Calculated properties

Y4RhNi (C2/c) by SOGGA (remark: doubtful: it includes the strain energy of another functional's geometry) => formation energy -0.36 eV per atom
CoRu3Ag6Cu6 (Pm) by GGA-PBEsol => formation energy 0.29 eV per atom
TaPtTe₅ (Cmcm), two-dimensional crystal, 1 layer thick by rev-vdW-DF2 => formation energy -0.23 eV per atom
Zr₄CoPt (P4/mcc) by PET-OMat-S (machine-learned potential) => formation energy -0.53 eV per atom
KTl2AgH4 (Imm2) by HSE06 => formation energy 0.16 eV per atom
Mg₂Y₃Au₃In (Amm2) by GGA-PBEsol => formation energy -0.75 eV per atom
Rb4PtAs2 (R-3m) by AM05 (remark: doubtful: it includes the strain energy of another functional's geometry) => formation energy -0.38 eV per atom
Mg2Ge2Se3Te3 (Cm) by MACE-MPA-0 (machine-learned potential) => formation energy -0.43 eV per atom